compound; space group; method; result; lab value
C12H12Cl2GaN; P21, No. 4; r2SCAN+rVV10; VB1–VB2 splitting 0.00 eV; -
Ag2InAsSe4; P1; r2SCAN+rVV10 shifted to the HSE06 gap; "n_∞ 3.71; ε_∞ 13.8; optical constant n at 589 nm 4.40; long-wavelength birefringence 0.356; optical anisotropy Δn (589 nm) 0.848; direct absorption edge (α = 1 μm⁻¹) 1.05 eV"; -
SrRhZnSn2; P4/nmm, No. 129; r²SCAN; "unscreened Drude plasma energy 4.59 eV; smallest eigenvalue of the unscreened plasma frequency tensor 3.41 eV; energy of the lowest plasmon mode 12.06 eV; −ε_1/ε_2 at 633 nm 0.13; total solar absorptance of an opaque surface 40 %; VLT (10 nm film) 28 %"; -
Ni2IrTe6; C2/m; r2SCAN+rVV10; "hyperbolic bandwidth 0.00 eV; average interband ε₂ between 800 and 2500 nm 42"; -
Sc5Ir4Sn; P4/mmm, No. 123; r²SCAN; "average Bader volume per Sc atom 10.2 Å³; average Bader volume per Ir atom 24.3 Å³; average Bader volume per Sn atom 30.9 Å³"; -
MnPd8Zn2; C2/m, No. 12; r²SCAN; "manganese 3d occupation number per atom 5.4; occupied Mn 3d band centre relative to E_F -3.00 eV; palladium 4d occupation number per atom 9.4; occupied Pd 4d band centre relative to E_F -2.58 eV; zinc 3d occupation number per atom 10; occupied Zn 3d band centre relative to E_F -7.05 eV"; -
RbGaBr3; P21/c, No. 14; r2SCAN+rVV10; formation energy per atom -1.38 eV per atom; -
CoPdP; P4/nmm, No. 129; r²SCAN; "Im ε_inter at ħω = 0.5 eV 46; Im ε_inter at ħω = 0.75 eV 40; Im ε_inter at ħω = 1 eV 30; Im ε_inter at ħω = 1.25 eV 24; Im ε_inter at ħω = 1.5 eV 24; Im ε_inter at ħω = 2 eV 14"; -
C5H4N2O7U; P21/c, No. 14; r2SCAN+rVV10; elastic stiffness C46 -13.1 GPa; -
BiCrSnO6; P42nm; r2SCAN+U; "elastic stiffness C11 235 GPa; elastic stiffness C12 165 GPa; elastic stiffness C13 137 GPa; elastic stiffness C33 411 GPa; elastic stiffness C44 95.1 GPa; elastic stiffness C66 194 GPa"; -
CrPt2Au; P4/mmm, No. 123; r²SCAN; "plasma energy ħω_p 5.09 eV; root mean square (RMS) electron velocity on the Fermi surface 5.35 ×10⁵ m/s; λ × ρ_0 11.3 ×10⁻¹⁶ Ω m²; minimum plasma energy ħω_p 4.83 eV; maximum plasma frequency 5.21 eV; ρλ along the most favorable axis 10.9 ×10⁻¹⁶ Ω m²"; -
TiNb14Pt; Cmmm, No. 65; r²SCAN; "titanium 3d occupation number per atom 2.8; occupied Ti 3d band centre relative to E_F -1.28 eV; niobium 4d occupation number per atom 4.2; occupied Nb 4d band centre relative to E_F -1.74 eV; platinum 5d occupation number per atom 8.7; occupied Pt 5d band centre relative to E_F -4.27 eV"; -
Rh5Zn6Ga; Immm, No. 71; r²SCAN; formation energy per atom -0.44 eV per atom; -
La2Ir4GeP3; P-4m2, No. 115; r²SCAN; "unscreened Drude plasma energy 3.54 eV; smallest eigenvalue of the unscreened plasma frequency tensor 2.37 eV; energy of the lowest plasmon mode 18.16 eV; total solar absorptance of an opaque surface 50 %; VLT (10 nm film) 32 %; hyperbolic bandwidth 0.00 eV"; -
LaCe3O4; Pm-3m, No. 221; r2SCAN+U; net spin moment 0.00 Bohr magnetons per atom; -
TiF4; P21/c, No. 14; r2SCAN+rVV10; "shear modulus μ 21.8 GPa; Young's modulus E 52.0 GPa; Poisson's ratio ν 0.19; crystallographic density D_x 3.35 g/cm3; inverse volume compressibility 24.5 GPa; universal anisotropy index (5G_V/G_R + K_V/K_R − 6) 1.1"; TiF4 (Pnma): density = 2.8 g/cm³ (298 K)
UAuGe; P63/mmc, No. 194; r²SCAN; Fermi-level DOS including spin-orbit effects 0.93 per eV per atom; -
Ti4WRu5; P4/mmm, No. 123; r²SCAN; mean atomic volume 14.4 Å³/atom; -
LaMg11Al; C2/m, No. 12; r²SCAN; "Al NQCC (absolute value) 2.62 MHz; highest nuclear quadrupole resonance frequency of aluminum 0.749 MHz"; -
LiAc2IrO6; R-3, No. 148; r²SCAN; net spin moment 0.20 Bohr magnetons per atom; -
Y2InO4Br; Cmcm, No. 63; HSE; "theoretical smallest valence-to-conduction band separation at the same k-point 4.75 eV; theoretical SOC-corrected band gap 4.72 eV"; -
SrNi4Al8; I4/mmm, No. 139; r²SCAN; "real part of the relative permittivity at 633 nm 2.9; ε″(633 nm) 14"; -
LaIrSi2; Cmcm, No. 63; r²SCAN; "Bader partial charge averaged over La sites 1.56 e; Bader partial charge averaged over Ir sites -2.00 e; Bader partial charge averaged over Si sites 0.22 e"; -
ScCr6P4; P-6m2, No. 187; r²SCAN; resistivity–mean free path product along the worst axis 60.2 ×10⁻¹⁶ Ω m²; -